Computed values

SnPtO4 (I41md), F substituting for O (next to 1 Pt and 2 Sn), 1 in 16 by WC -> computed occupied-unoccupied gap 0.180 eV
tetragonal Rb2NbSeCl5 (#107), W on the Nb site (W_Nb), 1-in-4 replacement by HSE -> computed occupied-unoccupied gap 1.853 eV, total magnetic moment per cell 1 Bohr magnetons, largest on-site spin moment 0.905 Bohr magnetons
trigonal W2S2SeTe (#156), neutral vacant S site (Va_S) (site 3 of 4), 36 atoms per supercell by HSE (remark: doubtful: the run may have ended in a false, metastable or unconverged electronic or spin state) -> computed occupied-unoccupied gap 0.096 eV
monoclinic Sn3GeS3Se5 (#6), Ta on the Sn site (Ta_Sn) (next to 2 S and 4 Se), 1-in-6 replacement by HSE06+D3(BJ) -> computed occupied-unoccupied gap 0.000 eV
epsilon-MoO3, Gd on the Mo site (Gd_Mo), 1-in-8 replacement by DD-r2SCANH -> computed occupied-unoccupied gap 3.074 eV, total magnetic moment per cell 4 Bohr magnetons, largest on-site spin moment 6.815 Bohr magnetons
orthorhombic In3GaP2As2 (#42), Sn on the As site (Sn_As), 1-in-8 replacement by HSE -> computed occupied-unoccupied gap 0.000 eV
monoclinic Mg3Cd2Zn2O7 (#8), Ag on the Zn site (Ag_Zn) (site 1 of 2), 1-in-6 replacement by DD-RSH-CAM -> computed occupied-unoccupied gap 2.843 eV, total magnetic moment per cell 1 Bohr magnetons, largest on-site spin moment 0.413 Bohr magnetons
monoclinic In5Ga2P3Sb4 (#8) by HISS -> computed occupied-unoccupied gap 0.000 eV
tetragonal InAl3As2Sb2 (#115), neutral antisite As on the Al sublattice (As_Al) (next to 2 As and 2 Sb), 32 atoms per supercell by GGA-PBEsol -> computed occupied-unoccupied gap 0.000 eV
rhombohedral K2BaSnI6 (#146), Ca on the K site (Ca_K) (site 1 of 2), 1-in-6 replacement by HSE -> computed occupied-unoccupied gap 1.793 eV, total magnetic moment per cell 1 Bohr magnetons, largest on-site spin moment 0.391 Bohr magnetons
MnSe (I-4m2), Fe substituting for Mn, 1 in 16 by DSH -> computed occupied-unoccupied gap 3.563 eV, total magnetic moment per cell 1 Bohr magnetons, largest on-site spin moment 4.630 Bohr magnetons
CuAu-ordered CuInS2 (P-4m2), Zn substituting for In, 10% Zn by vdW-DF3-opt1 -> computed occupied-unoccupied gap 0.000 eV